Simulation summary

NbWSe4 (Pm) by r²SCAN+D3(BJ) → ⟨d_NN⟩ (W site, 6-fold coordination) 2.542 Å
WSnS3Se (Pm) by r²SCAN+rVV10 → ⟨d_NN⟩ (W site, 6-fold coordination) 2.465 Å